Computed values

ordered MoS0.25Se1.75 (No. 156), ε_biax = +1% in the (0001) plane by r2SCAN+D3(BJ) => strain along the (0001) plane normal -0.407 %
cubic BaZrO3 (Pm-3m), +2.4% uniaxial strain along [111] by GLLB-SC => m_h* (harmonic average over directions) 1.558 mₑ